Calculated properties

Au4MnGa (Cmmm) was studied in DFT (PBEsol), where its net spin moment equals 0.65 μB per atom.
Mn2RuSn (F-43m) (spins parallel) was studied in WC, where its net spin moment equals 1.74 μB per atom.